DD-RSH-CAM with spin-orbit coupling run on FeSi-type OsSi in P2_13 finished: calculated band gap = 0.52 eV; vs experimental value: band gap = 0.34 eV (direct)
Boltzmann equation in r²SCAN run on C1 La1 O1 in C2/m finished: mean width of the phonons, as a share of their frequency, at 300 K by the Boltzmann equation in r2SCAN = 20.53 %
r²SCAN+rVV10, for the best-conducting or the mean polarisation run on Bi1 In2 Te1 in R-3m (remark: above a zero of ε1 at 1.25 eV that is too damped to count) finished: energy of the lowest plasmon for the best-conducting or the mean polarisation = 13.63 eV
full matrix elements in PBEsol, on HSE06's bands run on Al1 Cd1 Ga1 S4 in I-4 finished: electron mobility from full matrix elements = 220 cm²/(V s)
GGA-PBEsol run on Al1 Sn2 Zr5 in I4/mcm finished: volume = 21.1 Å³ per atom
r²SCAN's bands fitted to HSE06's (with spin-orbit coupling) run on Cs1 Se3 Te1 in P2_1/c finished: band gap of the bands used, in HSE06 with spin-orbit coupling = 1.27 eV
r²SCAN, from the optical spectrum run on C3 N1 Zr4 in R-3m finished: plasma energy of the free electrons = 4.38 eV
r²SCAN run on Al6 Er1 Fe6 in Immm finished: formation energy = -0.34 eV per atom
r²SCAN+rVV10 run on O7 Ta2 Th1 in Imma, (110) surface finished: surface energy = 0.94 J/m²
r²SCAN run on Al3 Fe2 Si1 in Fd-3m finished: magnetic moment = 0.00 μB per atom
r²SCAN+rVV10 run on CdBeSe2 in Pna21 finished: lattice thermal conductivity along a at 300 K by the Boltzmann equation in r2SCAN = 5.97 W/(m K), lattice thermal conductivity along b at 300 K by the Boltzmann equation in r2SCAN = 7.11 W/(m K), lattice thermal conductivity along c at 300 K by the Boltzmann equation in r2SCAN = 6.57 W/(m K), free path beyond which half of the heat is carried at 300 K by the Boltzmann equation in r2SCAN = 242.1 nm, mean lattice thermal conductivity with one isotope of each element at 300 K by the Boltzmann equation in r2SCAN = 6.70 W/(m K), share of the heat-carrying phonons' scattering that is by four-phonon collisions at 300 K by the Boltzmann equation in r2SCAN = 11.0 %
r²SCAN run on MgAl2O4 spinel in Fd-3m finished: depth of absorption at 30.4 nm by TDDFT = 26.9 nm, depth of absorption at 58.4 nm by TDDFT = 5.7 nm, reflectance at 30.4 nm by TDDFT = 0.95 %, reflectance at 58.4 nm by TDDFT = 24.0 %
the Boltzmann equation for a metal (on r²SCAN's electron-phonon coupling, with PBEsol's spin-orbit correction) run on Ca1 Ga1 Sn1 in P6_3/mmc finished: mean free path of electrons at 300 K in r2SCAN, with any correction for spin-orbit coupling = 23.3 nm, phonon-limited resistivity at 300 K in r2SCAN, with any correction for spin-orbit coupling = 45.68 μΩ cm, resistivity at 300 K of a square wire 8 nm wide in r2SCAN, with any correction for spin-orbit coupling = 101.2 μΩ cm, Drude lifetime of the electrons at 300 K in r2SCAN, with any correction for spin-orbit coupling = 37.8 fs, ratio of the highest to the lowest resistivity by direction in r2SCAN, with any correction for spin-orbit coupling = 1.43, phonon-limited resistivity at 300 K along the best direction in r2SCAN, with any correction for spin-orbit coupling = 36.49 μΩ cm
r²SCAN run on tetragonal AgGaS2 finished: density = 4.66 g/cm³, energy above competing phases = -71 meV/atom, cohesive energy = 3.52 eV/atom; vs experimental value: density = 4.72 g/cm³ (chalcopyrite, X-ray)
r²SCAN run on HfCoAl2 in Cmcm, (010) surface, no spin finished: work function = 3.47 eV
Meep, on r²SCAN run on Al1 Fe4 in I4/m finished: contrast of the mask's dense lines = 98.5 %, mask's difference in best focus between two pitches = 6.0 nm
r²SCAN+U run on Ba1 F4 Ni1 in Cmc2_1 finished: magnetic moment = 0.00 μB per atom
AMSET without the carriers' screening of phonons (r²SCAN's bands fitted to HSE06's, with spin-orbit coupling) run on chalcopyrite ZnSnP2 in I-42d finished: mobility of holes at 900 K by AMSET = 54 cm²/(V s), peak power factor with holes at 900 K by AMSET = 69.0 μW/(cm K²), Seebeck coefficient with 10¹⁹ holes per cm³ at 900 K by AMSET = 479 μV/K, peak figure of merit with holes at 900 K for an assumed lattice = 2.14, mobility of holes at 900 K by AMSET along the second-best axis = 55 cm²/(V s), rate at which polar phonons scatter holes in the pure crystal at 900 K = 57.8 per ps
r²SCAN run on Bi1 La2 N1 in P4/nmm (remark: only rough, in a semimetal) finished: ratio of the second-greatest to the greatest of the three principal plasma energies = 0.91
Meep, on r²SCAN run on Ba3MgIr2O9 in P63/mmc finished: wire-grid extinction ratio at 248 nm = 5.1 dB, wire-grid transmittance at 248 nm = 82 %
r²SCAN run on B1 S1 Ta2 in P6_3/mmc finished: calculated band gap = 0.00 eV
r²SCAN+rVV10 run on AgCdGaTe3 in I-42d finished: bulk modulus = 47 GPa
r²SCAN run on Lu1 Na1 O6 Ti2 in Pmn2_1 finished: magnetic moment = 0.00 μB per atom
r²SCAN+U run on Fe1 O4 V1 in Cmcm finished: magnetic moment = 0.00 μB per atom